{"compound": "hydroxylated (101) face of α-cristobalite SiO2 with 4.9 OH nm⁻² present as single silanols", "system": "band of the O-H stretch of OH bonded to Zr (the 2nd highest in wavenumber of 3 such; one mode per cell) at the reacting site before the step Zr-O-H* + Hf(NMe2)4 → Zr-O-Hf(NMe2)3* + HNMe2 (earlier: ZrCl4 binds at O-H and loses Cl as HCl, then H2O replaces the grafted group's Cl with OH, releasing HCl (three times)), 1.6 nm² cell", "method": "r²SCAN+rVV10", "⟨d⟩ of the stretching bonds [Å]": 0.960, "bond-parallel Cartesian force constant k∥ between the two bonded atoms [eV/Å²]": 50.8}